DFT results

r2SCAN ΔSCF on r2SCAN+rVV10 geometries gives a surface Al atom (bonded to 5 O, and to F of the adsorbate; 0.9 Å below the adsorbate-free surface's top heavy atom) beside reacted PF5 (split into F4HOP (with OH from the slab, with no bond to the surface) and F (on Al)) on hydroxylated α-Al2O3(0001), with 15.3 bridging OH per nm² (coverage 0.73 per nm²) (remark: its lab check passed, but had no case like this; other products may be lower) an EB(Al 2p3/2) − EB(substrate Al 2p3/2) of 0.15 eV, an initial-state contribution to the Al 2p3/2 core-level shift relative to the substrate peak of -0.11 eV and an Al 2p3/2 final-state shift vs. the substrate line of 0.26 eV.